Computed values

H-terminated Ge(111) (one H per surface Ge atom), etch step (*Ge)SiF3 + HF(g) + H2O(g) → *GeH + H2O(g) + SiF4(g) (HF breaking the last Si-Ge back bond, with H2O as the proton's relay), 1.25 nm² cell by r2SCAN+rVV10 (remark: other bonds change too) → ZPE correction to E_a (adsorbed state → TS) -0.11 eV, ΔZPE (separated reactants → TS) 0.06 eV, zero-point contribution to ΔE_rxn from separated reactants to separated products 0.02 eV